Computed values

When a 2-atom Pd cluster on θ-TaN(0001) with a full layer of NH in the sites of the next N (lowest-lying isomer found, unreacted with the support) is calculated with RPBE (remark: the same calculation in r2SCAN+rVV10 missed its lab check; rests on an intact structure that is metastable against reacting with the surface; this method wrongly makes the bulk metal magnetic; the flat form may be barely stable, or a saddle; an idealized termination; the flat form isn't level), the energy per atom relative to the bulk metal is 2.31 eV.
When a 6-atom Re cluster on a free monolayer of MoS2, with one top S in 16 missing (lowest form found, unreacted with the surface) is calculated with PBEsol (remark: the same calculation in r2SCAN+rVV10 missed its lab check), the energy per atom relative to the bulk metal is 2.52 eV and the mean adsorption energy per atom relative to free atoms (positive = exothermic) is 6.27 eV.
We ran r2SCAN+rVV10 on Al(111)-supported Pd6 cluster (lowest-lying isomer found, unreacted with the support) (remark: this method missed its lab check; a larger cell may hold a lower, longer shape; rests on an intact structure that is metastable against reacting with the surface; this method wrongly makes the bulk metal magnetic) and found that its energy per atom relative to the bulk metal is -0.39 eV.
We ran PBEsol on a 2-atom Ta cluster on bare rutile TiO2(110) (lowest form found, unreacted with the surface) (remark: the same calculation in r2SCAN+rVV10 missed its lab check; rests on an intact structure that is metastable against reacting with the surface; depends on the slab's thickness) and found that its energy per atom relative to the bulk metal is 1.85 eV and its mean adsorption energy per atom relative to free atoms (positive = exothermic) is 7.08 eV.